Computed values

At the DFT (PBEsol) level, a magnesium atom occupying an aluminum lattice site (MgAl) in GaAlInP3 in P3m1 (1 in every 4 substituted) shows a substitution energy E_sub of 0.95 eV. According to PET-OMAD-S (machine-learned potential), an indium atom occupying a germanium lattice site (InGe) (site 2 of 2) in Sn2GeSi in P3m1 (1 in every 8 substituted) has a substitution energy E_sub of 0.54 eV.